Calculated properties

With HSE06 ΔSCF on r2SCAN+rVV10 geometries, we obtain for a surface Si atom (bonded to 3 Si, and to F of the adsorbate; 1.5 Å below the adsorbate-free surface's top heavy atom) beside reacted XeF2 (split into Xe (with no bond to the surface) and 2 × F (on Si)) on (2×1)-reconstructed Si(100) surface with one Si–OH and one Si–H per dimer, all Si–OH on the same side of the row (adsorbate coverage of 0.85 per nm²) (remark: its lab check passed, but had no case like this; other products may be lower) a Si 2p3/2 core ionization energy (relative to the vacuum level of the surface with no adsorbate, calibrated using one experimental peak) of 104.96 eV and a ΔBE(Si 2p3/2) vs. the substrate peak of 1.28 eV.